Q: What does r2SCAN meta-GGA give for LiGe2N3(110) (Cmc2_1) (LiGeN-terminated, with N beneath)?
A: The energy of filled surface states above the top of the valence band is 0.11 eV, the empty surface state depth below E_C is 0.34 eV and the directionally averaged tensile surface stress is -0.8 N/m.

Task: estimate the HSE06 hybrid DFT result for C3H5LiO4 (P2_1/c).
Answer: computed E_g (monolayer) 6.56 eV

Q: What does r2SCAN meta-GGA give for a randomly mixed alloy of Ca3SrIrO6 (R-3c)?
A: The average sphere-integrated spin moment magnitude per Ir atom is 0.46 Bohr magnetons and the average sphere-integrated spin moment magnitude per O atom is 0.05 Bohr magnetons.

Task: estimate the r2SCAN+rVV10 result for sodium tetrabromogallate(010) (Pnma) (terminated by half a layer of Br, with NaGaBr2 beneath).
Answer: directionally averaged tensile surface stress 0.0 N/m

Q: What does r2SCAN with HSE06 band edges give for P on S's site in rock-salt CaS (Fm-3m)?
A: The number of unpaired electrons per defect of charge +3 is 0.00, the number of unpaired electrons per defect of charge +1 is 2, the number of unpaired electrons per defect of charge 0 is 1 and the number of unpaired electrons per defect of charge -1 is 0.00.

Q: What does r2SCAN with HSE06 band edges give for Al replacing Si (AlSi) in low-barium disilicate?
A: The emission linewidth at room temperature for electron capture by the 0 charge state is 0.78 eV.

Task: estimate the r2SCAN+rVV10 with HSE06 band edges result for a native Zn interstitial (Zn_{i}) in HgZn3Te4 (Pmn2_1) (remark: further charges may be stable).
Answer: zero-phonon line energy E_ZPL for capture of an electron by the defect with charge +1 0.86 eV, relaxation energy E_rel (electron capture, initial charge +1) 0.14 eV, mean energy of the phonons coupled to electron capture by a center of charge +1 15 meV, lower limit of the Huang-Rhys parameter for electron capture at q = +1 9.4, classical nonradiative multiphonon (NMP) barrier for electron capture in charge state +1 0.88 eV and emission peak energy for radiative electron capture in charge state +1 0.71 eV

Q: What does r2SCAN meta-GGA give for Mn2Co21B6(111) (Fm-3m) (terminated by 7 Co, with Co beneath)?
A: The workfunction is 4.85 eV.

Task: estimate the r2SCAN meta-GGA result for a neutral Ru vacancy defect (Va_{Ru}) in B2 VRu (Ru-rich).
Answer: unrelaxed E_form 2.30 eV and net magnetic moment change Δμ -1.2 Bohr magnetons

Task: estimate the r2SCAN with HSE06 band edges result for a native Cu interstitial (Cu_{i}) in 2H-YCuO2 (P6_3/mmc) (remark: further charges may be stable).
Answer: zero-phonon line for hole capture in charge state 0 2.70 eV, relaxation energy for hole capture in charge state 0 0.71 eV, average phonon energy ⟨ħω⟩ for hole trapping at a defect of charge 0 46 meV, classical barrier ΔE_b for non-radiative hole capture in the 0 charge state 1.41 eV, photoluminescence peak energy for radiative recombination of a valence-band hole with the defect in charge state 0 1.99 eV and luminescence band width at room temperature for capture of a hole by the defect with charge 0 0.50 eV

Task: estimate the r2SCAN meta-GGA result for La4IrO7(30-2) (C2/m) (terminated by 2 O (out of La2IrO7), with La, La2IrO5 (out of La2IrO7) and La beneath).
Answer: workfunction 3.12 eV

Q: What does r2SCAN with HSE06 band edges give for an interstitial H atom (H_{i}) in tetragonal strontium titanate (in the growth that favours it most) (remark: By its imaginary polar vibration the perfect crystal would distort at 0 K, and these numbers are for the undistorted form)?
A: The charge-state +1 formation energy (E_F at the VB maximum) is -1.23 eV and the charge-state 0 formation energy (E_F at the VB maximum) is 2.15 eV.

Q: What does r2SCAN meta-GGA give for a dilute P solute in Cr5Ge3 (I4/mcm) (remark: it replaces Ge; with a chemical potential of -0.03 eV for the replaced atom)?
A: The enthalpy of solution from the pure element is -0.73 eV.

Task: estimate the HSE06 hybrid DFT result for a native Ag interstitial (Ag_{i}) in tetragonal silver gallium sulfide.
Answer: donor level (+1/0) above E_v 2.22 eV and donor level (+1/0) below E_c 0.03 eV

Q: What does r2SCAN with HSE06 band edges give for Ga vacancy in Sr2ScGaO5 (Ima2) (remark: further charges may be stable)?
A: The zero-phonon line energy E_ZPL for capture of an electron by the defect with charge -2 is 2.60 eV, the relaxation energy E_rel (electron capture, initial charge -2) is 1.40 eV, the mean energy of the phonons coupled to electron capture by a center of charge -2 is 49 meV, the lower limit of the Huang-Rhys parameter for electron capture at q = -2 is 28.7, the classical nonradiative multiphonon (NMP) barrier for electron capture in charge state -2 is 0.26 eV and the emission peak energy for radiative electron capture in charge state -2 is 1.20 eV.

Q: What does DD-RSH-CAM give for Mg on La's site in La4Zr3O12 (P1) (site 1a at 0.56 0.09 0.26)?
A: The double donor level (+2/+1) above E_v is 1.80 eV, the double donor level (+2/+1) below E_c is 4.77 eV, the transition level (+1/-1) above E_v is 1.91 eV and the transition level (+1/-1) below E_c is 4.66 eV.

Q: What does r2SCAN+rVV10 with HSE06 band edges give for interstitial H in V2O5 (C2/m) (in equilibrium with the phases into which the crystal would decompose)?
A: The defect formation enthalpy with the Fermi energy at midgap is -0.36 eV.

Q: What does r2SCAN+rVV10 give for a neutral Ge vacancy defect (VGe) in GeSbTe3 (R-3) (Ge-rich)?
A: The unrelaxed E_form is 2.50 eV and the net magnetic moment change Δμ is 0.0 Bohr magnetons.

Q: What does HSE06 hybrid DFT give for half-Heusler TaCoSn(311) (F-43m) (terminated by half a layer of Sn, with Co beneath, from the bulk band edges)?
A: The CBM depth below vacuum is 3.85 eV.

Task: estimate the HSE06 hybrid DFT result for Rb3BAs2(11-1) (C2/c) (Rb-terminated, with As beneath, from the bulk band edges).
Answer: ionization potential (IP) 3.20 eV

Q: What does r2SCAN with HSE06 band edges give for Be replacing In (BeIn) in indium gallium zinc oxide (R3m) (in the growth that favours it most) (remark: further charges may be stable)?
A: The charge-state +3 formation energy (E_F at the VB maximum) is 1.74 eV, the charge-state +2 formation energy (E_F at the VB maximum) is 1.93 eV, the charge-state +1 formation energy (E_F at the VB maximum) is 2.81 eV, the charge-state 0 formation energy (E_F at the VB maximum) is 3.62 eV and the charge-state -1 formation energy (E_F at the VB maximum) is 4.60 eV.

Task: estimate the r2SCAN meta-GGA result for Mg4RhIrGe2(10-11) (P-6m2) (terminated by half a layer of Mg, with MgGe and Rh beneath).
Answer: workfunction 3.65 eV

Q: What does r2SCAN with HSE06 band edges give for a native Sc interstitial (Sc_{i}) in YSc3O6 (Ia-3) (remark: further charges may be stable)?
A: The luminescence band width at room temperature for capture of a hole by the defect with charge +2 is 0.57 eV.

Q: What does r2SCAN+rVV10 give for Mg4Se3S(010) (Pmn2_1) (Mg2Se2-terminated, with Mg2SeS beneath)?
A: The Mg surface-atom displacement along the outward normal, referenced to the slab center is -0.47 Å and the Se surface-atom displacement along the outward normal, referenced to the slab center is 0.16 Å.

Task: estimate the HSE06 hybrid DFT result for GdAlCl6 (C2).
Answer: computed E_g (monolayer) 5.88 eV

Task: estimate the r2SCAN with HSE06 band edges result for Y vacancy in Y2O2(O2) (C2/m) (remark: further charges may be stable).
Answer: number of unpaired electrons per defect of charge -2 1 and number of unpaired electrons per defect of charge -3 0.00

Q: What does r2SCAN meta-GGA give for a Ga–P defect pair (GaSi–PSi) in silicon?
A: The lowest total energy found for defects 3.85 Å apart minus that of the nearest pair in the 0 charge state is 0.40 eV, the lowest total energy found for defects 4.52 Å apart minus that of the nearest pair in the 0 charge state is 0.48 eV and the lowest total energy found for defects 5.45 Å apart minus that of the nearest pair in the 0 charge state is 0.51 eV.

Q: What does r2SCAN meta-GGA give for an Al–Y defect pair (AlZr–YZr) in monoclinic zirconia (remark: the host may rearrange around Al_Zr–Y_Zr(0))?
A: The metastable acceptor level (0/-1) above E_v is 0.81 eV.

Q: What does r2SCAN meta-GGA give for the (110) surface of NpPd3 (Pm-3m) (ending in NpPd over 2 Pd)?
A: The workfunction is 2.89 eV.

Q: What does HSE06 hybrid DFT give for interstitial S in orthorhombic GeS2 (Fdd2) (remark: From another starting structure this defect rearranged the whole cell, so a lower form exists, its energies are upper limits, and its levels may be wrong)?
A: The transition level (+2/0) above E_v is 0.85 eV and the transition level (+2/0) below E_c is 2.68 eV.

Q: What does r2SCAN with HSE06 band edges give for a Sb antisite on the Cs site (SbCs) in cesium tetrafluoroantimonate(III) (Pbam) (site 4g at 0.09 0.12 0, in the growth that favours it most) (remark: From another starting structure this defect rearranged the whole cell, so a lower form exists, its energies are upper limits, and its levels may be wrong)?
A: The charge-state +4 formation energy (E_F at the VB maximum) is -4.32 eV, the charge-state +3 formation energy (E_F at the VB maximum) is -4.35 eV, the charge-state +2 formation energy (E_F at the VB maximum) is -3.84 eV, the charge-state +1 formation energy (E_F at the VB maximum) is -0.11 eV, the charge-state -1 formation energy (E_F at the VB maximum) is 6.14 eV and the charge-state -2 formation energy (E_F at the VB maximum) is 10.11 eV.

Q: What does HSE06 hybrid DFT give for Sb on Sn's site next to a vacancy of Sn in rutile SnO2 (P42/mnm) (remark: the host may rearrange around Sb_Sn–v_Sn(0); Sb_Sn–v_Sn can rearrange into a lower defect)?
A: The transition level (0/-2) above E_v is 1.95 eV and the transition level (0/-2) below E_c is 0.89 eV.